First-principles data

Hg₃SSe₂ (space group Cmc2₁) by PBEsol (remark: without LO-TO splitting) => ω_max(Γ) 260 1/cm
La₂NbAsO₈ (space group I4̄m2) by PBEsol => static dielectric constant 11.9
Ba₂MgBi₂ (space group Cmc2₁) by PBEsol => bulk modulus 29 GPa
SbTaO4 (space group I41/a) by WC => minimum optical phonon frequency ω_min at the Γ point (imaginary modes negative) 35.92 1/cm
Nb5Bi (space group Cmmm) by LDA => density of states N(E) averaged over approximately E_F ± 0.4 eV 0.853 states/eV per atom
aluminum arsenide (AlAs) (space group P4₂/mnm) by HSE06 => theoretical energy band gap 2.07 eV [measured: AlAs (zinc blende, F-43m): band gap = 2.15 eV (300 K, indirect)]
Ge₄SSeTe₂ (space group R3m), -0.5% isotropic strain within the (0001) plane by r2SCAN => minimum optical phonon frequency ω_min at the Γ point (imaginary modes negative) 40.82 1/cm
BaGa2O4 (space group Fd-3m) by HISS => theoretical energy band gap 3.96 eV
Li₂InGaSe₄ (space group I4̄), at a pressure of 8 GPa by r2SCANh => theoretical energy band gap 3.40 eV
BaGa₃Al₄ (space group P4/mmm) by PET-OMat-S (machine-learned potential) => G_H 34.09 GPa, Hill Young's modulus E_H 84.42 GPa, second-order elastic constant C11 86.87 GPa, second-order elastic constant C12 35.20 GPa, second-order elastic constant C13 36.50 GPa, second-order elastic constant C33 94.00 GPa
SrNiSn₂Ge (space group I4mm) by HSE06 => volume per atom 22.5 A^3/atom
RbNa2CuO2 (space group I4/mmm) by PBEsol (remark: doubtful) => directionally averaged hole effective mass (harmonic mean) 2.545 m_e
ZrWS₂Te₂ (space group P3m1) by rev-vdW-DF2 => minimum optical phonon frequency ω_min at the Γ point (imaginary modes negative) 19.58 1/cm
Ca2InGaN2 (space group P4mm), at 6 GPa by r2SCAN => volume per atom 16.0 A^3/atom
Ca₂GaNbO₆ (space group I4/m) by PBEsol => formation energy from the elements -2.76 eV atom⁻¹
In₆GaSb₇ (space group R3m) by r2SCAN (remark: without LO-TO splitting) => ω_max(Γ) 205 1/cm